one Re atom on free-standing monolayer 1T-ZrS2 with one S vacancy in the upper face (where it lands from below) was studied in r2SCAN+rVV10 (remark: this method missed its lab check), where its vertical displacement from the sheet midplane, upward positive equals -1.71 Å. Within r2SCAN+rVV10, one Hf atom on free-standing monolayer h-BN with a 21.8° tilt boundary of pentagons and heptagons, with N-N bonds (where it lands from below) (remark: this method missed its lab check) is found to have a vertical displacement from the sheet midplane, upward positive of -1.97 Å. single V atom on unsupported 1H-phase MoSe2 monolayer with one substitutional O at an upper-face Se site (adatom arriving from the upper side, at its relaxed position) was studied in r2SCAN+rVV10 (remark: this method missed its lab check), where its vertical displacement from the sheet midplane, upward positive equals 2.70 Å. Within r2SCAN+rVV10, isolated Sr atom on free-standing monolayer octahedral (1T) PtSe2 with one Pt site vacant (adatom arriving from the upper side, at its relaxed position) (remark: this method missed its lab check; the atom pulls one of the sheet's from its place) is found to have a vertical displacement from the sheet midplane, upward positive of 2.69 Å. single Cd atom on freestanding monolayer 1H-WS2 with one W and three adjacent S atoms removed from the upper face (adsorption site on approach from below) was studied in r2SCAN+rVV10 (remark: this method missed its lab check), where its vertical displacement from the sheet midplane, upward positive equals -2.08 Å.